Computed values

At the PBEsol level, Sn2SeTe (Cm) shows a lattice constant a of 13.66 Å, a lattice constant b of 6.132 Å, a lattice constant c of 8.642 Å, a density of 6.441 g/cm³, a mean distance to the nearest neighbour of 2.990 Å and a β of the conventional cell of 108.4 °.
According to rev-vdW-DF2, GaInSe2 (P6_3mc) (-1.5% equibiaxial strain in (0001)) has an energy relative to the unstrained cell of 3.694 meV/atom and a mean in-plane stress, positive in tension of -1.407 GPa.
According to LDA+SOC, half-Heusler RuVSb (F-43m) has a volume of 17 Å³ per atom.
At the PBE+D3(BJ) level, SnCuO2 (P4/nmm) shows a volume of 14 Å³ per atom.
At the r2SCAN level, CaGeCrO4 (Pnma) shows a largest spin moment on one atom of 3.710 μB.
According to PBE+D3(BJ), TiReS2Se2 (Pm) has a formation energy of -0.7 eV per atom.
According to PBE, Sn8S2Se3Te3 (Pmm2) (+1% biaxial strain in the (010) plane) has a lattice constant a of 4.390 Å, a lattice constant b of 8.635 Å, a lattice constant c of 12.70 Å, a density of 5.634 g/cm³, a mean distance to the nearest neighbour of 2.887 Å and a shortest distance from Te to its first shell of neighbours of 3.041 Å.
At the PBEsol level, MgZnO2 (R-3m) (-1% biaxial strain in the (0001) plane) shows a lattice constant a of 2.977 Å, a lattice constant c of 14.71 Å, a density of 5.370 g/cm³, a mean distance to the nearest neighbour of 2.102 Å, a shortest distance from Mg to its first shell of neighbours of 2.093 Å and a longest distance from Mg to its first shell of neighbours of 2.093 Å.
According to PBEsol, Sn3TeSSe4 (Cm) has a mean distance from the Sn site to its 6 nearest neighbours of 2.731 Å.
At the PBE level, Al2Co4NbTi (P4/mmm) shows a magnetic moment of 0.4 μB per atom.
According to PBEsol, Cs2AgYCl6 (Fm-3m) (+2% biaxial strain in the (001) plane, other dimensions held) has a static dielectric constant of 14.
According to PET-OMat-S (machine-learned potential), TiCe (R-3m) has a lowest optical phonon at the zone centre (negative if imaginary) of 35.40 cm⁻¹.
At the r2SCAN level, Mo3NbC2N2 (Pm) (-2.4% equibiaxial strain in (010)) shows a lattice constant a of 4.910 Å, a lattice constant b of 2.962 Å, a lattice constant c of 5.586 Å, a density of 8.847 g/cm³, a mean distance to the nearest neighbour of 2.159 Å and a shortest distance from Nb to its first shell of neighbours of 2.174 Å.
According to PBE+D3(BJ), PbO (P4/nmm) (with the lattice vectors of SnO) (remark: without LO-TO splitting) has a highest zone-center phonon of 481 cm⁻¹.
At the PBE level, Mg3Cd4SeTe6 (R3m) shows a volume of 35 Å³ per atom.
At the PBE level, VTl3Se4 (I-43m) shows a lattice constant a of 7.905 Å, a density of 6.587 g/cm³ and a mean distance to the nearest neighbour of 2.645 Å.
According to SevenNet-0 (machine-learned potential), SnGeSi10 (Cm) has a formation energy of 0.0 eV per atom.
According to PET-MAD-S 1.6 (machine-learned potential), Sr4ZrTi3O12 (Pmmm) (-0.5% biaxial strain in the (010) plane) has an energy relative to the unstrained cell of 0.637 meV/atom and a mean in-plane stress, positive in tension of -1.714 GPa.
At the PBEsol level, HfTa2N3 (P-3m1) shows a formation energy of -1.3 eV per atom.
At the LDA level, CuNiCoMo (I-4m2) (sheared by +0.75% between the [110] and [001] axes) shows a density of states within about 0.2 eV of the Fermi level of 0.804 states/eV per atom and a mean Fermi velocity of 2.768 10⁵ m/s.
According to SevenNet-l3i5 (machine-learned potential), SnCSi6 (P-42m) has a volume of 19 Å³ per atom.
According to vdW-DF-cx, Nb (Im-3m) has a density of states within about 0.2 eV of the Fermi level of 1.483 states/eV per atom and a mean Fermi velocity of 5.712 10⁵ m/s.
According to PBEsol, Ni2FeTi2Zr (P2_1/m) has a shortest distance from Fe to its first shell of neighbours of 2.520 Å and a longest distance from Fe to its first shell of neighbours of 2.995 Å.
According to WC, PbCdTi2 (Pmmm) has a bulk modulus of 102 GPa.
According to PBE, Lu3CuS3Te2 (P-62m) has a calculated smallest direct gap of 1.548 eV.
According to AM05, LiCu3Sn2 (P-3m1) has a formation energy of 0.1 eV per atom.
According to PBEsol, Ca2GeO4 (P2_1/c) (with the lattice vectors of Ca2SiO4) has an elastic Debye temperature of 441.5 K.
According to PBEsol, MgNaAs (P4/nmm) (-1.5% equibiaxial strain in (001)) (remark: doubtful) has a static dielectric constant of 16.
At the MACE-MPA-0 (machine-learned potential) level, Ti5C2N3 (R-3m) (-1% equibiaxial strain in (0001)) shows an energy relative to the unstrained cell of 3.716 meV/atom and a mean in-plane stress, positive in tension of -6.178 GPa.
According to rev-vdW-DF2, NbPtP2F2 (P3m1) (at 1.5 GPa) has a volume of 16 Å³ per atom.
According to PBEsol0, Cd4S3Te (P3m1) (-2.4% equibiaxial strain in (0001)) has a calculated smallest direct gap of 0.886 eV.
At the WC level, GaYSc3N5 (R3m) (remark: doubtful: the gap is so narrow that the bands may be inverted) shows an electron effective mass of 0.28 electron masses.